{"formula": "(102) HfCuSi₂ surface", "sg": "P4/nmm, #129", "case": "CuSi termination above Hf", "xc": "r2SCAN meta-GGA", "scalar surface stress ½ Tr f (positive if tensile) [N/m]": 0.3}
{"formula": "Sr3Ag4In4", "sg": "Immm", "case": "(001) surface, ending in half a plane of SrAg2 over Sr", "xc": "r2SCAN meta-GGA", "scalar surface stress ½ Tr f (positive if tensile) [N/m]": 0.2}
{"formula": "NbPt2Zn", "sg": "P4/mmm", "case": "(100) surface, ending in half a plane of Pt over NbZn", "xc": "r2SCAN meta-GGA", "scalar surface stress ½ Tr f (positive if tensile) [N/m]": 4.1}
{"formula": "Ba2CuF6", "sg": "Cmce", "case": "(110) surface, ending in F over Ba", "xc": "r2SCAN meta-GGA", "scalar surface stress ½ Tr f (positive if tensile) [N/m]": 0.5}
{"formula": "(110) CuNiCr₄Se₈ surface", "sg": "F-43m, #216", "case": "half a layer of Cr₂Se₄ termination above CuNiCr₂Se₄", "xc": "r2SCAN meta-GGA", "scalar surface stress ½ Tr f (positive if tensile) [N/m]": 0.1}
{"formula": "(0001) Sr₃Mg₂Cu₂Sb₄ surface", "sg": "P-3m1, #164", "case": "Mg termination above Sb", "xc": "r2SCAN+rVV10", "scalar surface stress ½ Tr f (positive if tensile) [N/m]": 0.2}
{"formula": "SrHg3", "sg": "P63/mmc", "case": "(10-11) surface, ending in Hg over Sr", "xc": "r2SCAN meta-GGA", "scalar surface stress ½ Tr f (positive if tensile) [N/m]": 0.6}
{"formula": "(131) MnSn₅Se₆ surface", "sg": "C2/m, #12", "case": "Se termination above MnSn₅Se₄", "xc": "r2SCAN+rVV10", "scalar surface stress ½ Tr f (positive if tensile) [N/m]": 0.1}